Computed values

Compound, Symmetry, Functional, Result
orthorhombic Pd3HgO6, "Cmmm, no. 65", DFT-HSE06, calculated Eg 1.21 eV
rhombohedral Pd2Zn3, "R-3m, no. 166", DFT-HSE06, enthalpy of formation -0.58 eV/atom